Q: What does revPBE give for monoclinic In (space group C2/m, No. 12)?
A: The calculated electronic band gap is 0.0 eV.
Experiment gives In (I4/mmm) a band gap of 0 eV (a metal, no gap).

Task: estimate the r2SCAN meta-GGA result for orthorhombic TlAlPAs (space group Pmm2, No. 25).
Answer: ΔEf -0.3 eV/atom